Simulation summary

Ca defect in Al1Ga18In17N36 (layer thickness 8 nm) by drift-diffusion with HSE06 capture coefficients and radiative matrix elements → log10(IQE) at J = 10 A cm⁻² 1.89 %
Ca defect in Ga24In12N36 (layer thickness 10 nm) by drift-diffusion with HSE06 capture coefficients and radiative matrix elements → log10(IQE) at J = 10 A cm⁻² 1.92 %
Ba in 8 nm of Al5Ga17In14N36 by drift-diffusion with HSE06 capture coefficients and radiative matrix elements → log10(IQE) at J = 10 A cm⁻² -0.430 %
Ba defect in Ga18In18N36 (layer thickness 8 nm) by drift-diffusion with HSE06 capture coefficients and radiative matrix elements → log10(IQE) at J = 10 A cm⁻² -1.95 %